First-principles data

With r²SCAN+U, we obtain for NiFeHfO5 (space group P-1) a largest atomic moment of 3.86 μB, a magnetisation of 0.49 T and a lead of parallel spins over the best other order of -48 meV per magnetic atom.
With r2SCAN, we obtain for Sr3CoNbN4 (space group P21/c) a largest atomic moment of 1.59 μB, a magnetisation of 0.00 T and a lead of parallel spins over the best other order of -7 meV per magnetic atom.
Calculations on tetragonal MnGaSi (space group I4/mmm, no. 139) with r2SCAN yield a largest atomic moment of 2.44 μB, a magnetisation of 0.62 T, a size of the spin polarisation at Fermi level of 45 % and a lead of parallel spins over the best other order of 26 meV per magnetic atom.
With r2SCAN, we obtain for orthorhombic CaVO₃ (space group Pnma, no. 62) a largest atomic moment of 0.82 μB, a magnetisation of 0.22 T, a size of the spin polarisation at Fermi level of 100 % and a lead of parallel spins over the best other order of 12 meV per magnetic atom.